Within DFT-PBE, BaPbTi2O6 (space group P4mm) (remark: doubtful) is found to have a directionally averaged hole effective mass (harmonic mean) of 1.617 mₑ.